First-principles data

Q: What does MS-B86bl give for HfZrTaSe6 (R3, No. 146) (remark: doubtful: it includes the strain energy of another functional's geometry)?
A: The mixing enthalpy with respect to R-3 Zr2TaSe6 and R-3 Hf2TaSe6 is -0.166 meV/atom.